amorphous WO3 with 4.1 OH per nm² (a model of tungsten's native oxide), carrying the product of O-H* + Ru(acac)2(CO)2 → O-Ru(acac)(CO)2* + Hacac, reaction Ru(acac)(CO)2* + H2 → RuH(CO)2* + Hacac, 1.46 nm² surface unit cell
functional: r²SCAN+rVV10
remark: one patch of a glass that a learned potential made; the precursor's own reaction is doubtful
zero-point energy difference between the transition state and the separated reactants: 0.08 eV

wurtzite CoO(0001) with 5.7 bridging OH per nm² (a model of cobalt's native oxide), reaction C4H12NOSi* + H2 → C4H13NOSi + H* at a full inhibitor layer of bis(dimethylamino)dimethylsilane (bound by SiMe2(NMe2)2 + H* → SiC4H12N* + C2H7N; 2.8 per nm²), 1.40 nm² cell
functional: r²SCAN+rVV10
zero-point energy difference between the transition state and the separated reactants: 0.10 eV

native copper oxide modeled as Cu2O(100) with 5.6 bridging OH nm⁻², reaction O-H* + MoO2(acac)2 → O-MoO2(acac)* + Hacac (MoO2(acac)2 = bis(acetylacetonato)dioxomolybdenum), 1.43 nm² surface unit cell
functional: r²SCAN+rVV10
remark: crowded by its periodic images; the saddle covers only part of the step
zero-point energy difference between the transition state and the separated reactants: 0.04 eV

amorphous MoO3 with 4.1 OH per nm² (a model of molybdenum's native oxide), reaction C4H9S* + H2 → BuSH + H* at a full inhibitor layer of butanethiol (bound by BuSH + OH* → C4H9S* + H2O; 4.1 per nm²), 1.46 nm² cell
functional: r²SCAN+rVV10
remark: one patch of a glass that a learned potential made
zero-point energy difference between the transition state and the separated reactants: 0.11 eV

bare Ru(0001) slab, reaction C8H10N* + H2O → PhNMe2 + OH* at a full inhibitor layer of N,N-dimethylaniline (bound by PhNMe2 → C8H10N* + ½ H2; 1.9 per nm²), 1.57 nm² surface unit cell
functional: r²SCAN+rVV10
zero-point energy difference between the transition state and the separated reactants: 0.00 eV

a-SiO2 with a surface OH coverage of 4.1 per nm², reaction O-H* + Y(MeCp)3 → O-Y(MeCp)2* + MeCpH (Y(MeCp)3 = tris(methylcyclopentadienyl)yttrium), 1.45 nm² surface unit cell
functional: r²SCAN+rVV10
remark: one patch of a glass that a learned potential made; the slab has a lower form
zero-point energy difference between the transition state and the separated reactants: -0.08 eV